With DFT (LDA), we obtain for In3AlP4 in Pmmm a mean atomic volume of 19.5 Å³ per atom. With DFT-PBEsol, we obtain for a two-dimensional (2D) nanosheet of ordered In0.5Ga0.5Se (uniaxial strain of +2% parallel to the shortest primitive vector) (remark: doubtful) an electron affinity (EA) of 4.53 eV.